First-principles data

* a-InGaO (In:Ga = 2:1), O atom (bonded to 2 In and 1 Ga at 1.84 to 2.32 Å), defect-free, quenched sample 5: LAK on r2SCAN geometries (remark: such values missed their lab check; a learned potential made the glass) oxygen-17 quadrupolar coupling C_Q 3.36 MHz
* a-InZnO (In:Zn = 1:3), O atom (bonded to 2 In and 2 Zn; 3.87 Å from the defect) at interstitial H (charge +1; as a hydroxyl; nearest metals Zn at 2.2 Å, Zn at 2.5 Å, In at 2.7 Å, In at 2.8 Å and Zn at 2.8 Å): HSE06 on r2SCAN geometries (remark: such values missed their lab check; a learned potential made the glass) oxygen-17 quadrupolar coupling C_Q 3.71 MHz
* a-InGaO (In:Ga = 1:1), O atom (bonded to 3 In and 1 Ga at 2.07 to 2.19 Å), defect-free, quenched sample 8: r2SCAN with semicore states (remark: such values missed their lab check; a learned potential made the glass) oxygen-17 quadrupolar coupling C_Q 1.78 MHz
* a-InGaO (In:Ga = 1:5), O atom (bonded to 1 In and 2 Ga at 1.81 to 2.28 Å), defect-free, quenched sample 3: r2SCAN with semicore states (remark: such values missed their lab check; a learned potential made the glass; the sign means little, as η is near 1) oxygen-17 quadrupolar coupling C_Q 5.40 MHz
* a-InZnO (In:Zn = 2:1), O atom (bonded to 4 In; 3.44 Å from the defect) at an O vacancy holding one H (charge -1; as H on metal; the missing O was bonded to 3 In; nearest metals In at 1.9 Å, In at 2.0 Å, In at 2.7 Å, Zn at 3.0 Å and Zn at 3.1 Å): DFT-r2SCAN (remark: such values missed their lab check; a learned potential made the glass; it may ionize in a larger cell; metals trap two of the electrons, and in HSE06 such forms are almost never as stable as charge +1) oxygen-17 quadrupolar coupling C_Q -1.64 MHz, η<sub>Q</sub> 0.18
* a-GaZnO (Ga:Zn = 1:2), O atom (bonded to 1 Ga and 3 Zn; 2.99 Å from the defect) at interstitial H (charge -1; as a hydroxyl; nearest metals Zn at 2.2 Å, Zn at 2.4 Å, Zn at 2.4 Å, Zn at 2.5 Å and Zn at 2.6 Å): HSE06 on r2SCAN geometries (remark: such values missed their lab check; a learned potential made the glass; metals trap two of the electrons, and in HSE06 such forms are almost never as stable as charge +1; includes a lasting rearrangement of the glass) oxygen-17 quadrupolar coupling C_Q -2.29 MHz
* a-InGaO (In:Ga = 3:1), O atom (bonded to 2 In and 1 Ga; 2.98 Å from the defect) at an O vacancy (charge +2; the missing O was bonded to 3 In; nearest metals In at 2.4 Å, In at 2.6 Å, In at 2.8 Å, In at 2.8 Å and Ga at 2.9 Å): HSE06 on r2SCAN geometries (remark: such values missed their lab check; a learned potential made the glass) oxygen-17 quadrupolar coupling C_Q 4.59 MHz
* amorphous indium gallium zinc oxide with an atomic ratio of In:Ga:Zn = 1:1:4, O atom (neighbours Ga at 1.81 Å (which has 4 O), Ga at 1.85 Å (4 O), In at 2.52 Å (6 O); 2.66 Å from the defect) at interstitial H (charge -1; as H on metal; nearest metals Zn at 1.6 Å, Ga at 2.2 Å, Ga at 2.6 Å, Ga at 3.0 Å and Zn at 3.1 Å): DFT-r2SCAN (remark: such values missed their lab check; a learned potential made the glass; usually not the lowest form at this charge; includes a lasting rearrangement of the glass) oxygen-17 quadrupolar coupling C_Q 4.11 MHz, η<sub>Q</sub> 0.67